| Compound | Symmetry | System | Theory | Remark | Result |
|---|---|---|---|---|---|
| H at the Σ3(112)[1-10] symmetric tilt GB in fcc Al | - | interstitial segregant, 1.28 atoms/nm² of boundary | LAK + Landauer transport | the same calculation in r2SCAN missed its lab check on pure metals' clean boundaries; the solute changed the boundary's structure; may not be converged | increase in resistance-area product over the clean boundary 0.011 fΩ m²; area-normalized resistance 0.361 fΩ m²; average electron reflection coefficient 33.4 %; ballistic Landauer conductance per unit area 0.9250 ×10¹⁵ S/m² |
| Cr-doped, O-deficient tetragonal HfO$_2$ (P42/nmc) with Cr on 12.5% of cation sites and compensating vacancies on 3.12% of O sites | - | stress-free, Hf$_{28}$Cr$_4$O$_{62}$ SQS supercell, one configuration | r2SCAN+rVV10 | the tetragonal cell is distorted, and is tetragonal only on average | average Bader charge of Hf 2.73 e |
| Ti-doped polar orthorhombic ZrO$_2$ (Pca2₁) with Ti on 12.5% of cation sites | - | (111)-oriented film at -2% epitaxial strain, biaxial, one Zr$_{28}$Ti$_4$O$_{64}$ special quasirandom structure, uniform switching through the Pbcm phase, oxygen ions passing through the cation planes | r2SCAN+rVV10 | not checked against measurements | ferroelectric switching barrier 83.9 meV per formula unit; energy difference between the reversed and initial states at fixed dopant positions -4.7 meV per formula unit; P$_s$ along c (ΔP/2) 66.0 μC cm⁻²; P$_s$ along the film normal 39.3 μC cm⁻² |
| Mo(110)/m-HfO$_2$(010)/Mo(110) stack with 5.6 extra O atoms per nm² | - | Mo atom (bonded to 2 O at 2.06 to 2.09 Å and 9 Mo at 2.64 to 3.48 Å; bonded to the added O; in the electrode's outer plane) at interstitial O (1.5 Å outside the electrode's outer plane) in a stack | LAK ΔSCF on r2SCAN geometries | atoms' shifts narrowly missed their lab check; one small model of the interface | XPS binding-energy shift of Mo 3d from the same atom's defect-free value 0.29 eV |
| single Co adatom on the Ta_0.75Mg_0.25 top layer of Ta(110) | - | - | r2SCAN+rVV10 | functionals disagree on its spin; the added element's arrangement is assumed | exchange-reaction energy with a surface atom -1.399 eV |
| dissociation of adsorbed N$_2$H$_4$ into 2 adsorbed NH$_2$ on Ir(211) at a Cp precoverage of 1.6 nm⁻² | - | periodic surface cell of 1.82 square nanometres | harmonic transition-state theory on RPBE//rev-vdW-DF2 | - | log10 of the forward rate constant in s⁻¹ at 200 °C 12.9; log10 of the forward rate constant in s⁻¹ at 300 °C 13.0; log10 of the forward rate constant in s⁻¹ at 400 °C 13.1; lg(k$_{rev}$/s⁻¹) at 300 °C, site-normalised, unit coverages -9.6 |
| fluorinated monoclinic HfO2(-111), with 18.3 F per nm², after adding 6.1 HF per nm² | - | one impact of a neutral 50 eV Ar atom, normal impact, in-plane distance from the aim point 1.12 Å for H (depth 2.2 Å) and 0.58 Å for O (depth 2.9 Å), sample at 0 K, depths referenced to the topmost host atom, negative outward | r2SCAN molecular dynamics | the total energy wasn't well conserved; one trajectory, not a mean | slab KE at t = 269.9 fs 16.22 eV |
| clean NiSi(010) (Pnma setting, b the shortest axis) | - | surface Ni atom (bonded to 4 Si, and to C and Pt of the adsorbate; 0.3 Å above the adsorbate-free surface's top heavy atom) beside reacted Pt(MeCp)Me3 (split into C2H6Pt (on Ni and Si), C6H7 (on Ni and Si) and CH3 (on Si)), adsorbed at a surface density of 0.89 × 10¹⁴ per cm² | r2SCAN+rVV10 | the thin slab distorts; the surface is metastable, as it has a lower form; other products may be lower | shortest Ni–Si bond 2.25 Å; d$_{max}$(Ni–Si) 2.35 Å; Ni–C bond length to the adsorbate 2.27 Å; Ni–Pt bond length to the adsorbate 2.58 Å |
| monoclinic zirconium dioxide | - | Cl–Ga complex (Cl$_{\mathrm{O}}$–Ga$_{\mathrm{Zr}}$), most stable configuration of each charge state | DD-r2SCAN | not checked against measurements | lowest eigenvalue of the elastic dipole tensor in charge state 0 (positive for lattice expansion) -3.0 eV; middle principal value of the elastic dipole tensor P$_{ij}$ at q = 0 (positive = expands the crystal) 9.9 eV; largest principal value of the elastic dipole tensor in charge state 0 (positive for lattice expansion) 15.2 eV |
| 4H-silicon carbide | #186 | C–vacancy complex (C$_{\mathrm{Si}}$–V$_{\mathrm{Si}}$), h-site Si next to h-site Si, N↑ − N↓ equivalent to 1 μB with defect charge +1 and 0 μB with defect charge 0 | DD-r2SCAN | the same atoms are lower as another defect; may be a broken-symmetry spin state; the spin is unsure | (+1/0) charge transition level above the VBM 0.41 eV; (+1/0) charge transition level below the CBM 3.09 eV |
| reaction [Zr(C$_2$O$_4$)$_2$(H$_2$O)$_4$](aq) ⇌ [Zr(C$_2$O$_4$)$_2$(OH)(H$_2$O)$_3$]⁻(aq) + H⁺(aq) | - | ligand, in any protonation state: oxalate | r2SCAN-D4/SMD//B3LYP-D4 with 12 explicit outer waters | the same calculation in ωB97M-V/SMD missed its lab check; the method's mean absolute error on like measurements is 2.6 log units | ionisation constant pKa at 25 °C 3.2 |
| bilayer of GaSe-type GaInS2 (S-Ga-In-S from the bottom) on ZrS2 sliding from AbC AbbA to AbC BccB stacking | - | anion positions in capital letters, lowest plane first, strained to remove the lattice mismatch | rev-vdW-DF2 | not checked against measurements | lattice parameter 3.695 Å; change in the vacuum-to-vacuum electric potential difference, top minus bottom 2.8 mV; out-of-plane 2D switchable polarisation (magnitude of ΔP$_z$/2) 0.013 pC/m; peak interlayer shear stress (out of AbC AbbA stacking) 433 MPa |